- Sc2AsSe [R-3m], (11-20) surface, 5.7 Å film: MACE-MPA-0 (machine-learned potential) specific surface energy 1.0 J/m^2
- W2S3Te [C2/m], sheet, 4 layers: rVV10 cleavage energy E_cl 0.5 J/m^2
- tetragonal Zn5S2SeTe2(100) [I-4m2], thickness t = 4.0 Å: PBEsol E_vac − E_CBM 3.4 eV
- SrPb2O2Cl2 [C2/m], sheet, 2 layers: HSE06 E_vac − E_CBM 3.0 eV
- BiInS3 [Pnma]: HSE06 formation energy from the elements -0.5 eV/atom
- monoclinic CdHg2Te3 [Cc], Zn(Cd) defect, 1 of 6 replaced: CAM-B3LYP computed widest band gap in the vicinity of the Fermi level 2.507 eV, computed HOMO-LUMO energy gap ΔE_HL 2.507 eV
- CsCl-type LuCd(110) [Pm-3m], thickness t = 15.3 Å: WC near-Fermi-level density of states (DOS, window half-width ≈ 0.2 eV) 0.990 states/eV per atom
- FeSeS [P21/c], (010) surface, 11.0 Å film: r2SCAN E_vac − E_CBM 4.8 eV
- Ta2AlC MAX phase [P6_3/mmc], Be(Al) defect, 1 of 8 replaced: r2SCAN near-Fermi-level density of states (DOS, window half-width ≈ 0.4 eV) 0.290 states/eV per atom
- stannite Cu2CdSnSe4, Te(Se) defect, 1 of 16 replaced: r2SCAN cell parameter a 5.884 Å, unit cell dimension c 11.52 Å, ⟨d⟩ from the doped site to its 4 NNs 2.665 Å, volume change per atom 1.361 %
- monoclinic HgZn7SeTe7 [Pm], Bi(Te) defect (site 3 of 7), 1 of 14 replaced: M08-HX (remark: doubtful) computed widest band gap in the vicinity of the Fermi level 1.526 eV, net spin magnetisation per cell 0.000 μ_B, largest on-site spin moment 0.000 μ_B
- tetragonal Ti2Pt2Pd(100) [P4/mbm], thickness t = 10.9 Å: rMS-RPBEl workfunction 4.1 eV
- tetragonal BaSr2PbO5 [P-42m]: PBEsol formation energy from the elements -2.1 eV/atom
- monoclinic Ti2V2C3(001) [C2/m], thickness t = 4.9 Å: HSE12s (remark: doubtful: a missing or small moment may come from starting with too little spin, or none) workfunction 3.7 eV
- tetragonal InAl2As2Sb(100) [I-4m2], thickness t = 10.6 Å: LDA computed VBM–CBM gap 0.6 eV
- rhombohedral PdNiF6(11-20) [R-3], thickness t = 7.4 Å: HISS VBM depth below vacuum 11.2 eV